{"formula": "Bi3Sr2 (0 0 1) surface", "sg": "Pnna", "case": "9.9 Å thick film", "xc": "DFT (r2SCAN)", "electron work function [eV]": 3.15}
{"formula": "Ga3PdPt4La2", "sg": "C222", "case": "Zn-for-Ga substitution (8-fold site), site fraction 1/9", "xc": "DFT (PBEsol)", "average DOS within approximately ±0.4 eV of the Fermi level [states/eV per atom]": 0.470}
{"formula": "stannite-type ZnCu2SiTe4", "case": "vanadium-for-Zn substitution, site fraction 1/5", "xc": "DFT (PBEsol)", "substitution energy [eV]": 1.49}
{"formula": "YbPdZn", "case": "(001) film, about 8 Å thick", "xc": "rev-vdW-DF2", "electron work function [eV]": 3.03}